Computed values

monoclinic ZrO2 (P21/c), Hf on Zr's site next to Si on Zr's site, charge -1, spin 1/2, about C1 symmetry, nucleus: Zr with 7 O at 2.03 to 2.31 Å, 2.93 Å from the atom with the most spin
functional: PBEsol on HSE06 geometries
remark: the isotropic part lacks core polarization
Zr-91 spin-dipolar hyperfine constant A_dip (A∥ = A_iso + 2A_dip): -0.77 MHz